When the complex formed by substitutional sulfur on the oxygen site and substitutional sodium on the zinc site in zincite (ZnO) (charge 0, spin 1/2, about C3v symmetry, nucleus: Zn with 4 O at 1.96 to 1.98 Å, 4.58 Å from the atom with the most spin, mean of 6 alike) is calculated with DFT-HSE06 (remark: this charge is never the stable one; the isotropic part lacks core polarization), the principal ⁶⁷Zn hyperfine value (smallest in size) is -1.74 MHz, the principal ⁶⁷Zn hyperfine value (middle in size) is -2.39 MHz and the principal ⁶⁷Zn hyperfine value (largest in size) is -2.68 MHz.